magnesium-doped HfO₂ in the polar Pca2_1 phase, Mg on 6.25% of cation sites with compensating V_O on 3.12% of O sites, (111) film at -2% biaxial strain, one quasi-random Hf30Mg2O62 cell, uniform polarization reversal through the tetragonal structure by HSE06 on r2SCAN+rVV10 geometries (remark: the tetragonal structure is distorted) -> calculated band gap (at the transition state) 5.7 eV
ruthenium monoaluminide (Pm3̄m), substitutional-interstitial Cu-O pair (Cu on the Ru site), CsCl type structure, 108-site supercell, 4.71 Å apart, sharing no host neighbours, O beside 2 Al and 3 Ru by RPBE on rescaled r2SCAN geometries (remark: not checked against measurements; the interaction reaches far, so further shells and periodic images may matter) -> binding energy (positive if they attract) -0.060 eV
reaction O2* → 2 O* on Si-terminated HfSi(210) (axes b < c < a) by RPBE//rev-vdW-DF2 (remark: it probably has a faster way to split; the saddle is mainly another motion than the bond's breaking) -> activation barrier from the adsorbed reactant 0.05 eV, energy of the transition state relative to the gas-phase reactant -2.01 eV
a free-standing (101) film of 6 cation layers cut from anatase (I41/amd) TiO2, 2×1 cell, bare, doped with 1 Zr for Ti per 39 Å² cell, dopants in the outermost cation layer by one-shot HSE06 on r2SCAN+rVV10 orbitals and geometries (remark: the same calculation in r2SCAN+rVV10 missed its lab check) -> segregation energy from the film's middle (negative if favorable) -0.124 eV per Zr
amorphous In-Ga-Zn-O (In:Ga:Zn = 1:1:2), O atom (bonded to 1 Ga and 3 Zn; 2.55 Å from the defect) at an O vacancy with one H 2.1 Å away (charge -1; as H on metal; the missing O was bonded to 1 Ga and 3 Zn; the metals nearest to the vacant site are Ga at 1.5 Å, Zn at 1.7 Å, Zn at 1.8 Å, Zn at 2.0 Å and Zn at 3.3 Å) by r²SCAN (remark: not checked against measurements; a learned potential made the glass; it may ionize in a larger cell; metals trap two of the electrons, and in HSE06 such forms are almost never as stable as charge +1; without the cell's charged background, about 0.2 eV higher per unit of positive charge; with the core hole its sign may differ) -> initial-state O 1s binding-energy shift (relative to its element's mean in the defect-free film) 0.24 eV, initial-state O 1s binding-energy shift (relative to the same atom without the defect) -0.31 eV
interstitial H in amorphous In-Sb-O with an In/Sb atomic ratio of 5/1, charge -1, with H bonded to In at 1.79 Å, In at 2.33 Å, and 2.40 Å from the nearest O by r²SCAN (remark: a learned potential made the glass; this method's wavenumbers just missed their lab check) -> highest harmonic wavenumber of H 1548 cm-1, Bader charge of H -0.40 e
indium gallium oxide (amorphous, 1 In per 1 Ga), O atom (bonded to 2 In and 1 Ga; 2.64 Å from the defect) at an O vacancy holding one H (charge -1; as H on metal; the missing O was bonded to 3 In and 1 Ga; nearest metals Ga at 1.5 Å, In at 2.4 Å, In at 2.4 Å, In at 2.5 Å and Ga at 3.6 Å) by r²SCAN (remark: not checked against measurements; a learned potential made the glass; it may ionize in a larger cell; metals trap two of the electrons, and in HSE06 such forms are almost never as stable as charge +1; without the cell's charged background, about 0.2 eV higher per unit of positive charge; with the core hole its sign may differ) -> initial-state O 1s binding-energy shift (relative to its element's mean in the defect-free film) 0.18 eV, initial-state O 1s binding-energy shift (relative to the same atom without the defect) 0.44 eV
a-HfO₂ (6.7 OH/nm²), reaction O-ZrCl3* + H2O → O-ZrCl2(OH)* + HCl (co-reactant's ligand exchange; following O-H* + ZrCl4 → O-ZrCl3* + HCl; the grafted Zr is bonded to one O and one OH of the surface), 1.19 nm² cell by transition-state theory on rev-vdW-DF2//r2SCAN+rVV10 (remark: r2SCAN+rVV10 missed its lab check on barriers; a higher saddle may lie on the way; one patch of a glass that a learned potential made; the barrier may be largely the molecule's release from another site; the products lie above the transition state; the saddle may be that of another motion) -> log10 of the rate of crossing the barrier in s⁻¹ (from the gas at 1 Torr, per free site, 200 °C) 3.5, log10 of the rate of crossing the barrier in s⁻¹ (from the gas at 1 Torr, per free site, 300 °C) 3.7, log10 of the rate of crossing the barrier in s⁻¹ (from the gas at 1 Torr, per free site, 400 °C) 3.9, log10 of the rate constant of crossing the barrier in s⁻¹ (from the adsorbed state, 100 °C) 2.1, log10 of the rate constant of crossing the barrier in s⁻¹ (from the adsorbed state, 200 °C) 5.0, log10 of the rate constant of crossing the barrier in s⁻¹ (from the adsorbed state, 300 °C) 6.9